crystal  symmetry  method  average QTAIM atomic volume of Ca [Å3]  average QTAIM atomic volume of Hf [Å3]  average QTAIM atomic volume of Zr [Å3]  average QTAIM atomic volume of N [Å3]
Ca$_{3}$HfZr$_{2}$N$_{6}$  C2/m  r²SCAN  11.6  10.8  10.9  15.1